DFT results

r2SCAN+rVV10 predicts that HfNb3Ga2C2 [No. 156] has a calculated band gap of 0.00 eV.

r2SCAN meta-GGA predicts that a dilute Cu solute in TaNb3C4 [Cmmm] has a heat of solution of Cu of 2.68 eV, a heat of solution of Cu at saturation of 2.68 eV, a change of volume by one atom of Cu of 8.3 Å³ and an excess of the heat at saturation over that from the element of 0.00 eV.

r2SCAN meta-GGA predicts that the (301) Nb8Re surface [No. 139] has a surface energy of 2.39 J/m².

r2SCAN meta-GGA predicts that the (010) HfTi3N surface [No. 31] has an adsorption energy of whole H2O in r2SCAN of -1.17 eV.